DFT results

La2Pd3GaAl4 (P-4m2); r2SCAN meta-GGA; ρλ along the worst axis: 38.2 ×10⁻¹⁶ Ω m²
Ti3B4 (Immm); r2SCAN meta-GGA; ρλ along the worst axis: 21.4 ×10⁻¹⁶ Ω m²
NbW2Mo3 (Cmmm); r2SCAN meta-GGA; ρλ along the worst axis: 10.3 ×10⁻¹⁶ Ω m²
Ca6Au2Sn7 (C2/m); r2SCAN meta-GGA; ρλ along the worst axis: 223 ×10⁻¹⁶ Ω m²